Computed values

triclinic NaC3H10P2O7N·H2O [P-1] by r²SCAN+rVV10 → magnetic moment per atom 0.0 Bohr magnetons per atom